Q: What does GAM give for SnGe<sub>2</sub>Si<sub>5</sub> [Pm, no. 6]?
A: The computed widest gap near the Fermi level is 0.364 eV and the computed gap between filled and empty levels is 0.364 eV.

Q: What does r2SCAN+D3(BJ)+SOC give for the point defect Ca<sub>Ba</sub> (site 1 of 2) in Ba<sub>4</sub>La<sub>3</sub>YTe<sub>8</sub> [R-3m, no. 166] (site fraction 1/8) (remark: doubtful: it includes the strain energy of another functional's geometry)?
A: The substitution energy is 0.93 eV.

Q: What does Stillinger-Weber (force field) give for Cd4ZnHgS6 [Cm]?
A: The shear modulus (Hill average) is 35.62 GPa, the Young's modulus (Hill average) is 90.20 GPa, the highest zone-centre vibration of the computed cell is 418.8 cm⁻¹, the energy of mixing from Cd2HgS3 and Cd2ZnS3 in the Imm2 structure is 3.422 meV/atom, the Poisson's ratio (Hill average) is 0.266 and the longitudinal speed of sound in a polycrystal is 4.621 km/s.

Task: estimate the WC result for the point defect Rh<sub>Si</sub> in Si<sub>2</sub>CN<sub>4</sub> [Aea2, no. 41] (6.25% Rh-doped).
Answer: net spin moment of the cell 1 μB and largest spin moment on one atom 0.393 μB

Task: estimate the r2SCAN+D3(BJ) result for TaNb<sub>2</sub>MoS<sub>8</sub> [P-6m2, no. 187].
Answer: lattice constant a 3.291 Å and lattice constant c 24.51 Å

Task: estimate the HISS result for a (010)-oriented MgZn<sub>3</sub>SeTe<sub>3</sub> surface [Cm, no. 8] (10.7 Å thin film).
Answer: electron affinity 3.17 eV

Q: What does PBEsol give for Co<sub>5</sub>Pd [P-3m1, no. 164]?
A: The density of states within about 0.4 eV of the Fermi level is 0.980 states/eV per atom, the spin polarisation near the Fermi level is -49.74 %, the shear modulus (Hill average) is 101.1 GPa, the Young's modulus (Hill average) is 265.3 GPa, the elastic constant C11 is 397.7 GPa and the elastic constant C12 is 183.1 GPa.

Q: What does PBEsol give for the point defect Pd<sub>In</sub>[0] in PtPd<sub>2</sub>In [P4/mmm, no. 123] (32 atoms/cell)?
A: The density of states within about 0.4 eV of the Fermi level is 0.873 states/eV per atom.

Q: What does BEEF-vdW give for the point defect Sb<sub>Bi</sub> in a sheet of Pd<sub>5</sub>BiSe<sub>2</sub> (site fraction 1/4) (remark: doubtful: it includes the strain energy of another functional's geometry)?
A: The substitution energy is -0.48 eV.

Task: estimate the SOGGA result for a (10-11)-oriented Nb<sub>2</sub>Co<sub>3</sub>Zn<sub>2</sub> surface [R-3m, no. 166] (10.7 Å thin film).
Answer: magnetic moment 0.03 μB/atom

Task: estimate the optB88-vdW result for Y substituting for La in a sheet of LaFI2 (1 in 9).
Answer: electron affinity 3.87 eV

Q: What does PBEsol give for the (100) surface of NbPt2 [Immm] (7.0 Å film)?
A: The work function is 4.64 eV.